Calculated properties

Formula  Space group  Method  Bulk modulus [GPa]
barium lanthanum nickel arsenide (BaLaNi$_2$As$_2$)  P$\bar{3}$m1, trigonal  r2SCAN  82
NiRh$_4$In$_5$ intermetallic  P4/mmm, tetragonal  r2SCAN  164